First-principles data

- alpha-aluminum(III) oxide, calcium-nitrogen pair (Ca_Al–N_O), charge -1, spin 1/2, about C1 symmetry, nucleus: Ca with 5 O at 2.07 to 2.29 Å and 1 N at 2.31 Å, part of the defect, 2.31 Å from the atom with the most spin: DD-PBE0 on HSE06 geometries CQ(⁴³Ca) -4.46 MHz, net spin within the atom's Voronoi cell 0.028 electrons